Simulation summary

Crystal  System  Functional  Remark  Shorter of the two Si-O distances involved in the reaction at the transition state [Å]  Longer reacting Si–O bond distance at the saddle point [Å]  Mo–O distance between the reacting atoms in the transition state [Å]
amorphous SiO2 with 4.1 OH per nm²  reaction O-[C5H13O2Si]* + MoO2Cl2 → O-MoOCl2(O[C5H13O2Si])* at a full inhibitor layer of trimethoxy(propyl)silane (bound by Si(nPr)(OMe)3 + H* → SiC5H13O2* + CH4O; 2.8 per nm²), 1.45 nm² cell  r2SCAN+rVV10  one patch of a glass that a learned potential made; the slab has a lower form  1.84  2.09  2.06